Calculated properties

formula & space group & case & theory & remark & result \\
\hline
ordered PbS$_{0.75}$Se$_{0.25}$ & Cmmm, orthorhombic & neutral oxygen interstitial, 32-atom cell, from the pure elements & HSE & doubtful: it includes the strain energy of another functional's geometry & ΔE$_{f}$ -0.17 eV \\
CaSrSb & I4/mmm, tetragonal & (100)-oriented surface, 9.7 Å film & r²SCAN & - & CBM depth below vacuum 2.48 eV \\
CuMoNbTi & F-43m, cubic & - & HSE & - & N(E) within ~0.4 eV of E$_{F}$ 0.693 states/eV per atom \\
IrV$_{5}$ & Cmmm, orthorhombic & (010)-oriented surface, 18.7 Å film & MS1 & - & vacuum work function 4.69 eV \\
MnAl6 & Cmcm & In substituting for Mn, 1 in 4 & r²SCAN & - & N(E) within ~0.4 eV of E$_{F}$ 0.380 states/eV per atom \\
antimony telluride (Sb$_{2}$Te$_{3}$) & Fdd2, orthorhombic & (110)-oriented surface, 9.5 Å film & LDA & - & E$_{surf}$ 0.29 J/m² \\
SnCuAu$_{4}$Mg$_{2}$ & R-3m, rhombohedral & (10-10)-oriented surface, 5.3 Å film & GGA-PBEsol & - & E$_{surf}$ 0.86 J/m² \\
Au$_{2}$Rb$_{4}$O & P-1, triclinic & - & HISS & - & calculated widest band gap in the vicinity of the Fermi level 1.552 eV; calculated E$_{gap}$ (HOMO-LUMO) 1.552 eV \\
Al$_{3}$Cu & R-3m, rhombohedral & tin substitutional on aluminum (site 1 of 4), 1 in 24 & r²SCAN & - & unit cell dimension a 2.813 Å; unit-cell parameter c 52.47 Å; doped-site bond distance d$_{avg}$, averaged over the 12 nearest neighbours 2.886 Å; relative change in volume per atom 2.214 % \\
Bi$_{3}$Ga$_{3}$Y$_{10}$ & P-62m, hexagonal & - & SOGGA11 & - & N(E) within ~0.4 eV of E$_{F}$ 0.711 states/eV per atom \\
In$_{4}$HgAs$_{4}$Se & R3m, rhombohedral & lead substitutional on indium (site 2 of 4), 6.25% Pb & HSE & - & calculated E$_{gap}$ (HOMO-LUMO) 0.000 eV \\
ZrScGe & P4/nmm, tetragonal & (001)-oriented surface, 7.5 Å film & r²SCAN & - & mean NN distance 2.897 Å; slab thickness between the outermost nuclei 5.079 Å; shortest interatomic contact 2.878 Å \\
WVS3Se & P3m1 & I substituting for S (site 1 of 6), 1 in 18 & HSE06+D3(BJ) & doubtful: the cell isn't fully relaxed & substitution energy 1.93 eV \\
NiHf$_{2}$C & Cmcm, orthorhombic & - & HSE & - & N(E) within ~0.2 eV of E$_{F}$ 0.298 states/eV per atom \\
Pd$_{5}$Pt$_{2}$Fe$_{2}$ & C2/m, monoclinic & (100)-oriented surface, 8.2 Å film & r²SCAN & - & N(E) within ~0.2 eV of E$_{F}$ 0.787 states/eV per atom; DOS spin polarization near E$_{F}$ -59.55 %; maximum spin magnetic moment on a single atom 3.462 μ_B \\
SrCuBi & R3m & (11-20) surface, 9.1 Å film & SOGGA & - & E$_{vac}$ − E$_{VBM}$ 3.37 eV \\
Cs2CuMnI5Cl & Fmm2 & - & M06-SX & - & calculated electronic band gap 0.59 eV \\
BaAuZnGa2 & I-4m2 & - & GGA-PBEsol & - & volume 21.7 Å^3/atom \\
AuNiPd$_{2}$ & R-3m, rhombohedral & (11-20)-oriented surface, 8.3 Å film & HSE & doubtful: the cells may be in different spin or electronic states, so their differences needn't come from the stated change & vacuum work function 4.61 eV \\
Pd4Ag3AuZn2 & Amm2 & - & SG4 & - & volume 15.1 Å^3/atom \\
AgCu4Zn5 & P4/mmm & (110) surface, 8.1 Å film & r²SCAN+SOC & doubtful: it includes the strain energy of another functional's geometry & E$_{surf}$ 1.30 J/m² \\
silica (SiO$_{2}$) & P2$_{1}$2$_{1}$2$_{1}$, orthorhombic & magnesium substitutional on silicon (site 2 of 2), 1 in 16 & r²SCAN & - & substitution energy 7.24 eV \\
Mg2CeSi2 & P4/mmm & - & GGA-PBEsol & - & net magnetic moment μ 0.10 μB/atom \\
Sn$_{3}$NiPd$_{2}$La$_{3}$ & P-62m, hexagonal & - & r²SCAN+rVV10 & - & N(E) within ~0.2 eV of E$_{F}$ 0.267 states/eV per atom \\
AlPtRuTi & P4mm, tetragonal & - & r²SCAN+D3(BJ) & - & volume 14.2 Å^3/atom \\
Ga$_{5}$Ba$_{3}$ & P6$_{3}$/mmc, hexagonal & strontium substitutional on barium (18-fold site), 1 in 12 & PET-MAD-S 1.6 (machine-learned potential) & - & substitution energy 0.39 eV \\
SnAgFrF$_{6}$ & P312, trigonal & - & HSE & doubtful: two programs disagree under PBEsol & unit-cell parameter c 6.314 Å \\
CuNi$_{2}$Co & R-3m, rhombohedral & - & PBEsol+SOC & - & calculated electronic band gap 0.00 eV \\
Cu$_{2}$Sr$_{5}$O$_{8}$ & I4/mmm, tetragonal & neutral missing strontium atom (site 2 of 2), 45-atom cell, from the pure elements & PET-OMat-S (machine-learned potential) & - & ΔE$_{f}$ 6.51 eV \\
PtY$_{5}$Te$_{4}$ & Fmmm, orthorhombic & lutetium substitutional on yttrium (next to 6 Te), 1 in 15 & SG4 & - & N(E) within ~0.4 eV of E$_{F}$ 0.591 states/eV per atom \\
ordered SnS$_{0.5}$Se$_{0.5}$ & Pmc2$_{1}$, orthorhombic & atomically thin sheet, 3 layers & HSE06@PBE & doubtful & CBM depth below vacuum 3.52 eV \\
AlZnNi$_{4}$Hf$_{2}$ & P-3m1, trigonal & (10-10)-oriented surface, 10.5 Å film & HSE03 & - & vacuum work function 3.75 eV \\